Computed values

rhombohedral MoNb in R-3m by PET-OMAD-S (machine-learned potential) => θ_D from the mean sound velocity 280.5 K [expt.: Nb0.5Mo0.5 (alloy, bcc, Im-3m): Debye temperature = 380 K (calorimetric)]
Y2S2Te in I4/mmm by HSE => strong optical absorption onset E_onset at 10 μm⁻¹ 2.307 eV, spectral reflectance at 589 nm 28.82 %, refractive index at a wavelength of 589 nm 3.287, imaginary refractive index (589 nm) 0.306, refractive index at a wavelength of 193 nm 1.681, imaginary refractive index (193 nm) 1.818
orthorhombic AuYOS in Cmme by r²SCAN => computed bandgap 0.78 eV
triclinic C7H6ClNO2 in P-1 by r²SCAN => computed lowest direct bandgap 3.909 eV
monoclinic ordered Ag4Al1.5Ga1.5 in Pm, Pm order with 67% unlike pairs by HSE12s => computed bandgap 0.00 eV
tetragonal SnAu5Mg in P4/mmm by HSE => ΔE_f -0.21 eV/atom
TaNb6 in I4/mmm, +2.4% biaxial strain in the (001) plane by SG4 => density of states N(E) averaged over approximately E_F ± 0.2 eV 1.565 states/eV per atom
rhombohedral PbGaAlBr6 in R3, +1% uniaxial strain along [11-20] by HSE06+D3(BJ) => computed bandgap 3.59 eV
monoclinic PdMnSeS3 in Cm, +1.6% uniaxial strain along [010], other dimensions held by LDA => largest local magnetic moment (spin contribution) 2.678 μB
monoclinic AlWO4 in C2/m by r²SCAN (remark: doubtful) => harmonic mean of the directional hole effective masses 5.101 m_e
tetragonal AlCu2 in I4/mmm by LAK => density of states N(E) averaged over approximately E_F ± 0.2 eV 0.213 states/eV per atom, mean Fermi velocity ⟨v_F⟩ 11.27 10⁵ m/s
trigonal Fe2PbF6 in P-31m by GGA-PBEsol => density of states N(E) averaged over approximately E_F ± 0.2 eV 0.826 states/eV per atom, spin polarisation in the vicinity of the Fermi level -100 %, largest local magnetic moment (spin contribution) 3.643 μB
orthorhombic GaInCuTe4 in P222 by LDA => mean atomic volume 29.6 A^3/atom
Cu2SnTe3 in Imm2 by optB88-vdW => computed bandgap 0.00 eV
tetragonal VZn2Se4 in I-4, -1.2% biaxial strain in the (001) plane by r²SCAN => net magnetic moment μ 0.14 Bohr magnetons per atom
monoclinic germanium oxide in P21/c, on the lattice of TiO2 by r2SCAN+D3(BJ) => computed lowest direct bandgap 1.811 eV [expt.: unstrained GeO2 (rutile, P42/mnm): band gap = 4.68 eV]